DFT results

Formula, Case, Method, Remark, ¹⁷O quadrupole coupling C_Q (eQV_zz/h) [MHz]
amorphous InGaZnO4 quenched at 270 K/ps, "O atom (bonded to 2 In and 2 Zn; 3.65 Å from the defect) at interstitial H (charge +1; as a hydroxyl; nearest metals In at 2.7 Å, Zn at 2.8 Å, In at 2.8 Å, In at 3.1 Å and In at 3.1 Å)", LAK on r2SCAN geometries, "such values missed their lab check; a learned potential made the glass; includes a lasting rearrangement of the glass; the sign means little, as η is near 1", 3.33